r2SCAN+rVV10 gives AgCrP₂Se₆ [C2] an electrons per atom (filled shells, Ag 4d) of 9.9, a band centre from the valence band top (filled shells, Ag 4d) of -3.37 eV, an electrons per atom (filled shells, Cr 3d) of 4.7, a band centre from the valence band top (filled shells, Cr 3d) of -2.41 eV, an electrons per atom (filled shells, P 3p) of 3.0 and an electrons per atom (filled shells, Se 4p) of 4.4. r2SCAN+rVV10 gives C18H8N4O2 [C2/m] an electrons per atom (filled shells, N 2p) of 3.5 and a band centre from the valence band top (filled shells, N 2p) of -3.68 eV. r2SCAN+rVV10 predicts that C₁₂H₈B₂Br₂O₂ [P2₁/c] has an electrons per atom (filled shells, C 2p) of 2.8, a band centre from the valence band top (filled shells, C 2p) of -4.12 eV, an electrons per atom (filled shells, H 1s) of 0.6, a band centre from the valence band top (filled shells, H 1s) of -5.65 eV, an electrons per atom (filled shells, B 2p) of 1.5 and a band centre from the valence band top (filled shells, B 2p) of -4.11 eV. DFT-r2SCAN predicts that Ta3Ru2Rh [P4/mmm] has an electrons per atom (filled shells, Ta 5d) of 3.8, a band centre from the Fermi level (filled shells, Ta 5d) of -3.13 eV, an electrons per atom (filled shells, Ru 4d) of 7.3, a band centre from the Fermi level (filled shells, Ru 4d) of -3.35 eV, an electrons per atom (filled shells, Rh 4d) of 8.2 and a band centre from the Fermi level (filled shells, Rh 4d) of -3.20 eV. DFT-r2SCAN predicts that ordered Ta₀.₅Nb₀.₅Sb₂ [Cm] has an electrons per atom (filled shells, Sb 5p) of 3.3 and a band centre from the Fermi level (filled shells, Sb 5p) of -3.30 eV. DFT-r2SCAN gives Ti3AlC [Pm-3m] an electrons per atom (filled shells, Ti 3d) of 2.9, a band centre from the Fermi level (filled shells, Ti 3d) of -2.22 eV, an electrons per atom (filled shells, Al 3p) of 2.6, a band centre from the Fermi level (filled shells, Al 3p) of -2.47 eV, an electrons per atom (filled shells, C 2p) of 3.4 and a band centre from the Fermi level (filled shells, C 2p) of -3.87 eV. r2SCAN+rVV10 predicts that germanium(II) fluoride [C2/c] has an electrons per atom (filled shells, Ge 4s) of 1.7, a band centre from the valence band top (filled shells, Ge 4s) of -4.14 eV, an electrons per atom (filled shells, Ge 4p) of 1.0, a band centre from the valence band top (filled shells, Ge 4p) of -3.59 eV, an electrons per atom (filled shells, F 2p) of 5.6 and a band centre from the valence band top (filled shells, F 2p) of -4.34 eV. DFT-r2SCAN gives Sr₂Ru₂Ge₂N [C2/m] an electrons per atom (filled shells, N 2p) of 4.1 and a band centre from the Fermi level (filled shells, N 2p) of -5.41 eV. DFT-r2SCAN predicts that In₂Sn [I4/mmm] has an electrons per atom (filled shells, In 5s) of 1.4, a band centre from the Fermi level (filled shells, In 5s) of -4.45 eV, an electrons per atom (filled shells, In 5p) of 1.7, a band centre from the Fermi level (filled shells, In 5p) of -3.76 eV, an electrons per atom (filled shells, Sn 5s) of 1.6 and a band centre from the Fermi level (filled shells, Sn 5s) of -6.46 eV. r2SCAN+U predicts that TlFeNpO₆ [P-31c] has an electrons per atom (filled shells, Tl 6s) of 0.8, a band centre from the valence band top (filled shells, Tl 6s) of -5.58 eV, an electrons per atom (filled shells, Tl 6p) of 0.6, a band centre from the valence band top (filled shells, Tl 6p) of -3.46 eV, an electrons per atom (filled shells, Fe 3d) of 5.6 and a band centre from the valence band top (filled shells, Fe 3d) of -5.55 eV. DFT-r2SCAN gives Nb₂GeSiSb₂ [P-4m2] an electrons per atom (filled shells, Si 3p) of 2.7, a band centre from the Fermi level (filled shells, Si 3p) of -4.13 eV, an electrons per atom (filled shells, Sb 5s) of 1.5, a band centre from the Fermi level (filled shells, Sb 5s) of -10.05 eV, an electrons per atom (filled shells, Sb 5p) of 3.2 and a band centre from the Fermi level (filled shells, Sb 5p) of -3.76 eV. r2SCAN+rVV10 predicts that PbLu2Se4 [Pnma] has an electrons per atom (filled shells, Se 4p) of 4.7 and a band centre from the valence band top (filled shells, Se 4p) of -2.04 eV. DFT-r2SCAN predicts that Li₂CrUSe₄ [P2/m] has an electrons per atom (filled shells, Cr 3d) of 4.7, a band centre from the Fermi level (filled shells, Cr 3d) of -2.57 eV, an electrons per atom (filled shells, U 6d) of 2.3, an electrons per atom (filled shells, U 5f) of 3.0, a band centre from the Fermi level (filled shells, U 5f) of -0.85 eV and an electrons per atom (filled shells, Se 4p) of 4.7. DFT-r2SCAN predicts that Mo₂AlSi₃ [P4mm] has an electrons per atom (filled shells, Mo 4d) of 5.6, a band centre from the Fermi level (filled shells, Mo 4d) of -2.31 eV, an electrons per atom (filled shells, Al 3p) of 2.1, a band centre from the Fermi level (filled shells, Al 3p) of -3.89 eV, an electrons per atom (filled shells, Si 3p) of 2.6 and a band centre from the Fermi level (filled shells, Si 3p) of -3.88 eV. DFT-r2SCAN gives Na₂Lu(CO₃)₂F [C2/c] an electrons per atom (filled shells, Lu 5d) of 1.1, a band centre from the valence band top (filled shells, Lu 5d) of -4.09 eV, an electrons per atom (filled shells, Lu 4f) of 14, a band centre from the valence band top (filled shells, Lu 4f) of -2.11 eV, an electrons per atom (filled shells, C 2p) of 1.4 and a band centre from the valence band top (filled shells, C 2p) of -5.92 eV. DFT-r2SCAN predicts that CePt₂GaSi [P4/nmm] has an electrons per atom (filled shells, Ce 5d) of 2.2, a band centre from the Fermi level (filled shells, Ce 5d) of -2.84 eV, an electrons per atom (filled shells, Ce 4f) of 1.1, a band centre from the Fermi level (filled shells, Ce 4f) of -0.44 eV, an electrons per atom (filled shells, Pt 5d) of 8.9 and a band centre from the Fermi level (filled shells, Pt 5d) of -4.02 eV.